Calculated properties

crystal & symmetry & functional & remark & energy relative to the composition-weighted average of YS and ScS in their Fm$\bar{3}$m forms [meV/atom] \\
\hline
ScY$_3$S$_4$ & Pm$\bar{3}$m, no. 221 & r²SCAN & doubtful: it includes the strain energy of another functional's geometry & 26.52 \\